Compound  Functional  Remark  Activation energy from the adsorbed reactant [eV]
the reaction Mo(CH2CHCH2)(CO)* → Mo(CH2CHCH2)* + CO* on Mo(111)  optB88-vdW//rev-vdW-DF2  the same calculation in rev-vdW-DF2 missed its lab check; the saddle has no imaginary mode on a rigid slab  0.05
H-transfer step from adsorbed Ru(CH<sub>2</sub>CHCHCH<sub>2</sub>) to the Ru(10-15) surface, Ru(CH<sub>2</sub>CHCHCH<sub>2</sub>)* → Ru(CH<sub>2</sub>CHCCH<sub>2</sub>)* + H*  rev-vdW-DF2  this method missed its lab check  0.95
CCH<sub>2</sub>CH<sub>2</sub>C* → 2 CH<sub>2</sub>C* on Ir(111)  rev-vdW-DF2  this method missed its lab check  1.54
the reaction CH2C(O)O* → CHC(O)O* + H* on Rh(111)  RPBE//rev-vdW-DF2  -  0.65